When Rb2Co3S4 (rubidium cobalt sulfide) in Ibam is calculated with DFT-r2SCAN, the Bader partial charge averaged over Rb sites is 0.82 e, the Bader partial charge averaged over Co sites is 0.85 e and the Bader partial charge averaged over S sites is -1.05 e.